{"formula": "monoclinic AlNbO4", "case": "sheared by +5.4% between the [001] and [010] axes", "xc": "GW (G0W0 from PBE)", "computed min. direct gap [eV]": 5.990}
{"formula": "monoclinic NaLiC2", "sg": "C2", "xc": "PET-OMAD-S (machine-learned potential)", "ΔEf [eV/atom]": 0.21}
{"formula": "orthorhombic Y2TaNbO8", "sg": "C222", "xc": "CHGNet 0.3.0 (machine-learned potential)", "volume per atom [Å³/atom]": 15.3}
{"formula": "layered hexagonal AlN", "sg": "P6_3/mmc", "case": "10 GPa", "xc": "GW (G0W0 from PBE)", "computed energy gap [eV]": 5.11, "observed": "AlN (hexagonal, P63mc) at ambient pressure: band gap = 6.0 eV"}